Relaxed structures from a DFT study of Zn on Ga's site next to a vacancy of Ga in GaAs (F-43m)

They can include metastable forms and reference structures, such as a clean host or a free molecule. Learned potentials proposed many of the starting structures, and made any amorphous part.

A periodic cell (As108Ga106Zn, charge -3, net moment 1 μB), relaxed in HSE06:
215
Lattice="0 0 -17.0037 17.0042 0 0 0 -17.0043 0" pbc="T T T"
Ga 2.816 -14.194 -16.994
Ga 11.34 -5.677 -17
As 1.4 -15.629 -15.631
As 7.079 -15.593 -15.593
As 12.765 -15.595 -15.595
As 4.248 -12.757 -15.597
As 9.918 -12.758 -15.59
As 15.586 -12.77 -15.598
As 1.414 -9.915 -15.596
As 7.08 -9.921 -15.59
As 12.754 -9.923 -15.588
As 4.243 -7.081 -15.594
As 9.912 -7.092 -15.586
As 15.591 -7.076 -15.596
As 1.396 -4.254 -15.616
As 7.083 -4.253 -15.591
As 12.744 -4.258 -15.591
As 4.234 -1.427 -15.602
As 9.926 -1.417 -15.593
As 15.558 -1.444 -15.606
Ga 2.816 -16.992 -14.195
Ga 0.023 -14.202 -14.202
Ga 5.661 -14.174 -14.176
Ga 11.347 -14.184 -14.183
Ga 2.826 -11.34 -14.18
Ga 8.501 -11.339 -14.175
Ga 14.179 -11.347 -14.18
Ga 5.657 -8.498 -14.178
Ga 11.339 -8.504 -14.17
Ga 16.996 -8.495 -14.181
Ga 2.81 -5.65 -14.194
Ga 8.499 -5.668 -14.171
Ga 14.166 -5.67 -14.179
Ga 5.657 -2.831 -14.182
Ga 11.341 -2.843 -14.174
Ga 16.98 -2.826 -14.203
Ga 8.503 -0.006 -14.178
Ga 14.18 -0.044 -14.19
As 4.249 -15.595 -12.758
As 9.919 -15.59 -12.757
As 15.586 -15.597 -12.77
As 1.41 -12.758 -12.76
As 7.082 -12.756 -12.756
As 12.755 -12.758 -12.757
As 4.245 -9.921 -12.758
As 9.918 -9.922 -12.753
As 15.587 -9.92 -12.754
As 1.414 -7.082 -12.758
As 7.079 -7.087 -12.754
As 4.242 -4.251 -12.76
As 15.589 -4.257 -12.755
As 1.41 -1.42 -12.768
As 7.082 -1.42 -12.756
As 12.753 -7.087 -12.748
As 9.917 -4.254 -12.749
As 12.744 -1.421 -12.745
Ga 2.827 -14.178 -11.341
Ga 8.502 -14.174 -11.34
Ga 14.18 -14.18 -11.345
Ga -0.001 -11.336 -11.335
Ga 5.663 -11.338 -11.339
Ga 11.341 -11.339 -11.338
Ga 2.828 -8.5 -11.341
Ga 8.502 -8.5 -11.336
Ga 14.176 -8.498 -11.33
Ga 5.66 -5.664 -11.339
Ga 11.344 -5.664 -11.328
Ga 17.001 -5.665 -11.332
Ga 2.821 -2.831 -11.342
Ga 8.502 -2.835 -11.334
Ga 14.177 -2.836 -11.335
Ga 5.662 -0.004 -11.336
Ga 11.335 -0.006 -11.332
Ga 17.001 -0.007 -11.343
As 1.415 -15.593 -9.918
As 7.083 -15.589 -9.921
As 12.756 -15.589 -9.921
As 4.247 -12.756 -9.923
As 9.919 -12.754 -9.921
As 15.588 -12.755 -9.918
As 1.413 -9.912 -9.913
As 7.084 -9.92 -9.921
As 12.755 -9.918 -9.916
As 4.247 -7.086 -9.921
As 9.921 -7.085 -9.916
As 15.587 -7.079 -9.907
As 7.083 -4.252 -9.918
As 12.762 -4.251 -9.907
As 1.413 -4.248 -9.913
As 4.244 -1.417 -9.917
As 9.921 -1.422 -9.912
As 15.59 -1.42 -9.913
Ga 5.66 -14.176 -8.5
Ga 11.342 -14.171 -8.502
Ga 16.998 -14.182 -8.494
Ga 2.829 -11.339 -8.501
Ga 8.504 -11.336 -8.501
Ga 14.177 -11.331 -8.496
Ga 0.008 -8.48 -8.48
Ga 5.666 -8.5 -8.502
Ga 11.347 -8.493 -8.492
Ga 2.832 -5.668 -8.492
Ga 8.508 -5.663 -8.496
Ga 14.196 -5.643 -8.467
Ga 0.003 -2.831 -8.469
Ga 5.659 -2.838 -8.497
Ga 11.355 -2.826 -8.484
Ga 2.812 -0.02 -8.481
Ga 8.502 -0.002 -8.503
Ga 14.172 -0.001 -8.489
As 4.245 -15.591 -7.085
As 9.917 -15.587 -7.09
As 15.596 -15.599 -7.074
As 1.415 -12.755 -7.084
As 7.082 -12.753 -7.087
As 12.757 -12.75 -7.085
As 4.247 -9.919 -7.087
As 9.923 -9.916 -7.084
As 15.588 -9.905 -7.078
As 1.406 -7.053 -7.056
As 7.088 -7.084 -7.085
As 12.762 -7.075 -7.075
As 9.93 -4.251 -7.078
As 4.245 -4.247 -7.083
As 7.089 -1.42 -7.089
As 12.775 -1.426 -7.063
As 15.598 -4.234 -7.039
As 1.413 -1.42 -7.05
Ga 11.345 -17.002 -5.674
Ga 2.813 -14.191 -5.654
Ga 8.504 -14.17 -5.669
Ga 14.17 -14.183 -5.667
Ga 5.662 -11.337 -5.666
Ga 11.347 -11.329 -5.664
Ga 17.002 -11.331 -5.665
Ga 2.832 -8.489 -5.669
Ga 8.508 -8.496 -5.664
Ga 5.657 -5.67 -5.67
Ga 8.508 -2.833 -5.662
Ga 5.664 -0.011 -5.668
Ga 14.197 -8.466 -5.642
Ga 0.082 -5.562 -5.564
Ga 11.37 -5.642 -5.642
Ga 2.768 -2.92 -5.61
Ga 14.263 -2.741 -5.57
Ga 16.914 -0.079 -5.593
As 1.399 -15.612 -4.259
As 7.086 -15.589 -4.255
As 12.754 -15.598 -4.253
As 4.244 -12.757 -4.254
As 9.922 -12.751 -4.253
As 15.591 -12.754 -4.257
As 7.083 -9.916 -4.252
As 12.764 -9.907 -4.251
As 9.93 -7.077 -4.251
As 7.083 -4.252 -4.253
As 4.25 -1.436 -4.284
As 1.413 -9.91 -4.249
As 4.242 -7.077 -4.248
As 15.598 -7.034 -4.234
As 12.797 -4.238 -4.238
As 9.93 -1.42 -4.249
As 1.281 -4.049 -4.063
As 15.765 -1.567 -4.059
Ga 2.762 -5.601 -2.925
Ga 14.239 -0.054 -2.919
Ga 5.658 -14.181 -2.834
Ga 11.347 -14.178 -2.843
Ga 16.982 -14.204 -2.827
Ga 2.822 -11.339 -2.833
Ga 8.503 -11.335 -2.838
Ga 14.177 -11.337 -2.836
Ga 0.001 -8.468 -2.831
Ga 5.657 -8.494 -2.841
Ga 11.354 -8.486 -2.827
Ga 8.507 -5.662 -2.834
Ga 5.651 -2.834 -2.836
Ga 11.376 -2.828 -2.826
Ga 2.812 -0.06 -2.848
Ga 8.508 -0.005 -2.837
Ga 14.259 -5.572 -2.738
As 15.75 -4.06 -1.554
As 4.233 -15.601 -1.431
As 9.927 -15.593 -1.418
As 15.563 -15.606 -1.445
As 1.411 -12.766 -1.423
As 7.082 -12.755 -1.421
As 12.746 -12.747 -1.42
As 4.242 -9.913 -1.42
As 9.92 -9.913 -1.421
As 15.59 -9.912 -1.42
As 7.086 -7.087 -1.421
As 12.771 -7.065 -1.423
As 1.408 -7.042 -1.423
As 4.245 -4.277 -1.44
As 9.928 -4.25 -1.42
As 1.396 -1.429 -1.436
As 7.084 -1.42 -1.422
As 12.796 -1.422 -1.42
Ga 16.908 -5.593 -0.075
Ga 2.81 -2.838 -0.06
Ga 8.503 -14.179 -0.007
Ga 14.182 -14.193 -0.044
Ga 5.659 -11.335 -0.007
Ga 11.334 -11.335 -0.006
Ga 17.001 -11.343 -0.007
Ga 2.808 -8.476 -0.024
Ga 8.498 -8.504 -0.004
Ga 14.169 -8.492 0
Ga 5.659 -5.664 -0.015
Ga 14.228 -2.923 -0.041
Ga 8.507 -2.837 -0.005
Ga 5.652 -0.008 -0.009
Ga 11.368 -0.022 -0.021
Zn 16.936 -0.037 -0.035
